orthorhombic InPd$_{2}$ (space group No. 62) by r2SCAN + Boltzmann transport (remark: this method missed its lab check) → a-axis phonon-limited resistivity at 373 K 29.4 uOhm cm, phonon-limited electrical resistivity along b at 373 K 12.6 uOhm cm, phonon-limited electrical resistivity along c at 373 K 9.25 uOhm cm, ρ$_{ph}$,avg at 373 K (average over directions) 13.5 uOhm cm